DFT results

According to r2SCAN meta-GGA, Ta diffusing interstitially in zircon (ZrSiO4) (path: the lowest for long-range travel along one line, charge +2) (remark: the supercell may bias an open shell's anisotropy; a doubtful electronic state; not checked against measurements) has an activation energy for migration under hydrostatic strain, volume change -1.5% of 0.295 eV, an activation energy for migration under hydrostatic strain, volume change +1.5% of 0.265 eV, a hopping barrier for (001) biaxial strain of -2% of 0.487 eV, a hopping barrier for (001) biaxial strain of +2% of 0.051 eV, a minimum hopping barrier among orientations at ε = -1% under uniaxial stress σ ∥ [100] of 0.422 eV and a minimum hopping barrier among orientations at ε = +1% under uniaxial stress σ ∥ [100] of 0.304 eV.